First-principles data

DFT (r2SCAN) predicts that Co_Ga in InGaZnO4 (indium gallium zinc oxide) (space group P2/m) (cations ordered, energetically most favourable configuration at each charge) (remark: the supercell may bias an open shell's anisotropy; not checked against measurements) has a biaxial strain coefficient of the formation energy, (001) plane, tensile strain positive, charge state q = 0 of 1 meV/% and a strain coefficient of the formation energy for uniaxial stress along [100], tension positive, charge state q = 0 of 11 meV/%.
hybrid DFT (HSE06) gives Mn_Hf in m-hafnium dioxide (most stable configuration of each charge state) (remark: the supercell may bias an open shell's anisotropy; not checked against measurements) a dE_f/dε_∥ ((001) biaxial strain, tension positive, charge state -2, EF = E_VBM) of -125 meV/% and a linear coefficient of E_f(ε) for uniaxial stress in the [100] direction, ε > 0 in tension, charge state -2, εF at the VBM of -98 meV/%.
DFT (r2SCAN) gives Pt_Zr in monoclinic zirconium oxide (space group P21/c) (most stable configuration of each charge state) (remark: the supercell may bias an open shell's anisotropy; not checked against measurements) a dE_f/dε_∥ ((001) biaxial strain, tension positive, charge state +1, EF = E_VBM) of 136 meV/% and a linear coefficient of E_f(ε) for uniaxial stress in the [100] direction, ε > 0 in tension, charge state +1, εF at the VBM of 22 meV/%.
DFT (r2SCAN) predicts that Nb on Al's site in alpha-Al2O3 (space group R-3c) (in its lowest form at each charge) (remark: the supercell may bias an open shell's anisotropy; not checked against measurements) has a dE_f/dε_∥ ((001) biaxial strain, tension positive, charge state +1, EF = E_VBM) of -173 meV/%, a lowest slope of formation energy vs. tensile strain among defect orientations, uniaxial stress along [100], charge +1, Fermi level at the valence band maximum of -77 meV/% and an upper limit over orientations of the formation energy vs. tensile strain slope, uniaxial stress along [100], charge +1, Fermi energy at the valence band edge of -44 meV/%.